We ran ωB97M-V/SMD//B3LYP-D4 on the Si(CH3)(OH)2-OH + H2O reaction (aqueous, H3PO4-assisted, Si-O cleavage, low-k OSG cluster model) (3 additional explicit waters, etchant concentration 1 mol/L, direct mechanism with no adduct formation, alternative to the lowest-energy path located) (remark: this method missed its lab check) and found that its Gibbs energy barrier at 25 °C (largest rise from the reactants or any minimum reached first) is 87.5 kJ/mol. When Si–O bond cleavage in SiH2(GeH3)-OH (a cluster model of SiGe) by HF2⁻ in aqueous solution (3 additional explicit water molecules, 1 M etchant, associative mechanism) is calculated with DLPNO-CCSD(T)/CBS//B3LYP-D4 plus ωB97M-V/SMD solvation (remark: this method missed its lab check; rough, as its top isn't a saddle), the Gibbs energy barrier at 25 °C (largest rise from the reactants or any minimum reached first) is 56.9 kJ/mol and the log10 of the Eyring rate per bond in s⁻¹ (25 °C, 1 mol/L of etchant) is 2.8. When acid hydrolysis of the Si–O bond in SiF3-OTi(OH)3 (titanium silicate cluster model) with H3O⁺ in aqueous solution (3 additional explicit water molecules, 1 M etchant, associative mechanism) is calculated with r2SCAN-D4/SMD//B3LYP-D4 (remark: this method missed its lab check; the metal has fewer neighbors than in many solids, so may react far more easily than its film; the metal may hold too few waters; forms with a further bridge, which can be much lower, were left out), the Gibbs energy barrier at 25 °C (largest rise from the reactants or any minimum reached first) is 41.0 kJ/mol and the log10 of the Eyring rate per bond in s⁻¹ (25 °C, 1 mol/L of etchant) is 5.6. When the Si-Si bond rupture of SiH2-Si under attack by water (with help from NH3) in aqueous solution, on an edge of a ten-atom cage of silicon with H caps, as on a (100) face (cluster model) (direct mechanism with no adduct intermediate, 3 additional explicit waters, etchant concentration 1 mol/L) is calculated with PBE0-D3(BJ)/SMD//B3LYP-D4 (remark: this method missed its lab check), the Gibbs energy barrier at 25 °C (largest rise from the reactants or any minimum reached first) is 70.5 kJ/mol and the log10 of the Eyring rate per bond in s⁻¹ (25 °C, 1 mol/L of etchant) is 0.4. We ran LC-ωPBE-D3(BJ)/SMD//B3LYP-D4 on the wet-etch reaction in which aqueous HF2⁻ breaks the Si-Si bond of silicon modeled as a Si(SiH3)F2-SiH3 cluster (1 supplementary explicit water, [etchant] 1 mol/L, associative route offered as an alternative to the lowest one found) (remark: this method missed its lab check; rough, as a constrained structure stands in for a saddle; with so few waters the barrier may be far off) and found that its Gibbs energy barrier at 25 °C (largest rise from the reactants or any minimum reached first) is 74.7 kJ/mol. We ran ωB97M-V/SMD//B3LYP-D4 on the breaking of the Si-N bond in a cluster model of SiCN, SiF3-NHSi(CH3)3, on reaction with H3PO4 in the aqueous phase (3 additional explicit water molecules, 1 M etchant, associative pathway, not the lowest path found) (remark: this method missed its lab check; rough, as a constrained structure stands in for a saddle; ωB97M-V's Si-N barriers are far below those from measured etch rates) and found that its Gibbs energy barrier at 25 °C (largest rise from the reactants or any minimum reached first) is 63.5 kJ/mol. When the aqueous cleavage of the Ge-O bond of Ge(OH)3-OSiH3 (a cluster model of SiGe's oxide) by H3PO4 (1 further explicit water, etchant at 1 mol/L, an alternative to the lowest path found, associative path) is calculated with r2SCAN-D4/SMD//B3LYP-D4 (remark: this method missed its lab check), the Gibbs energy barrier at 25 °C (largest rise from the reactants or any minimum reached first) is 32.7 kJ/mol. We ran ωB97M-V/C-PCM//B3LYP-D4 on the aqueous reaction of HF with Si(NH2)3–NH2 (a molecular model of silicon nitride) to cleave the Si–N linkage (6 additional explicit water molecules, 1 M etchant, associative mechanism) (remark: this method missed its lab check; ωB97M-V's Si-N barriers are far below those from measured etch rates) and found that its Gibbs energy barrier at 25 °C (largest rise from the reactants or any minimum reached first) is 33.2 kJ/mol and its log10 of the Eyring rate per bond in s⁻¹ (25 °C, 1 mol/L of etchant) is 7.0. We ran ωB97M-V/C-PCM//B3LYP-D4 on the aqueous cleavage of the Zn-S bond of Zn(OH)(H2O)2-SH (a cluster model of ZnS) by H3PO4 (3 further explicit waters, etchant at 1 mol/L, a path on which the metal first binds the new group) (remark: this method missed its lab check; the metal has fewer neighbors than in many solids, so may react far more easily than its film; the metal may hold too few waters; ωB97M-V's barriers on metals are below measured ones) and found that its Gibbs energy barrier at 25 °C (largest rise from the reactants or any minimum reached first) is 53.0 kJ/mol and its log10 of the Eyring rate per bond in s⁻¹ (25 °C, 1 mol/L of etchant) is 3.5. We ran ωB97M-V/SMD//B3LYP-D4 on the aqueous cleavage of the Si-O bond of Si(CH3)F2-OSiH3 (a cluster model of a low-k organosilicate) by H3PO4 (3 further explicit waters, etchant at 1 mol/L, an alternative to the lowest path found, associative path) (remark: this method missed its lab check) and found that its Gibbs energy barrier at 25 °C (largest rise from the reactants or any minimum reached first) is 74.0 kJ/mol. We ran r2SCAN-D4/SMD//B3LYP-D4 on the aqueous cleavage of the Si-O bond of Si(OH)2-O in the ring Si(OH)2O(SiH2O)2 (a cluster model of strained SiO2) by OH⁻ with N(CH3)4⁺ (extra explicit H2O: 3, etchant: 1 mol/L, preassociated, mechanism: associative) (remark: this method missed its lab check) and found that its Gibbs energy barrier at 25 °C (largest rise from the reactants or any minimum reached first) is 54.0 kJ/mol and its log10 of the Eyring rate per bond in s⁻¹ (25 °C, 1 mol/L of preassociated etchant) is 3.3. When aqueous-phase germanium–oxygen bond cleavage by HCl in germanium modeled as the Ge(GeH3)3–OH cluster (adduct-free direct pathway, 1 M etchant as a preformed complex, 3 added explicit waters) is calculated with ωB97M-V/SMD//B3LYP-D4 (remark: this method missed its lab check; a deeper minimum may come first, from which it would be higher), the Gibbs energy barrier at 25 °C (largest rise from the reactants or any minimum reached first) is 24.0 kJ/mol and the log10 of the Eyring rate per bond in s⁻¹ (25 °C, 1 mol/L of preassociated etchant) is 8.6. When the aqueous cleavage of the Si-N bond of Si(OSi(OH)3)(OH)2-NHSiH3 (a cluster model of nitride with silica on it) by H2PO4⁻ (3 additional explicit water molecules, 1 M etchant, associative mechanism) is calculated with r2SCAN-D4/SMD//B3LYP-D4 (remark: this method missed its lab check; ωB97M-V's Si-N barriers are far below those from measured etch rates), the Gibbs energy barrier at 25 °C (largest rise from the reactants or any minimum reached first) is 43.4 kJ/mol and the log10 of the Eyring rate per bond in s⁻¹ (25 °C, 1 mol/L of etchant) is 5.2. When the aqueous oxidation of the Si-Si bond of SiH(OSiH3)(SiH3)-SiH3 (a cluster model of silicon's native oxide) by H2SO5 (3 additional explicit water molecules, 1 M preassociated etchant, stepwise oxidation) is calculated with ωB97M-V/SMD//B3LYP-D4 (remark: this method missed its lab check), the Gibbs energy barrier at 25 °C (largest rise from the reactants or any minimum reached first) is 108.9 kJ/mol and the log10 of the Eyring rate per bond in s⁻¹ (25 °C, 1 mol/L of preassociated etchant) is -6.3. We ran r2SCAN-D4/SMD//B3LYP-D4 on the aqueous cleavage of the Si-O bond of Si(OH)3-OGe(OH)3 (a cluster model of SiGe's oxide) by HF with HCl (extra explicit H2O: 3, etchant: 1 mol/L, preassociated, mechanism: associative) (remark: this method missed its lab check) and found that its Gibbs energy barrier at 25 °C (largest rise from the reactants or any minimum reached first) is 48.5 kJ/mol and its log10 of the Eyring rate per bond in s⁻¹ (25 °C, 1 mol/L of preassociated etchant) is 4.3. When Si–N bond scission by NH4⁺/HF2⁻ in water for the Si(OH)3-NHSi(OH)3 cluster model of silicon nitride (extra explicit H2O: 3, etchant: 1 mol/L, preassociated, mechanism: associative) is calculated with PBE0-D3(BJ)/SMD//B3LYP-D4 (remark: this method missed its lab check; ωB97M-V's Si-N barriers are far below those from measured etch rates), the Gibbs energy barrier at 25 °C (largest rise from the reactants or any minimum reached first) is 48.0 kJ/mol and the log10 of the Eyring rate per bond in s⁻¹ (25 °C, 1 mol/L of preassociated etchant) is 4.4.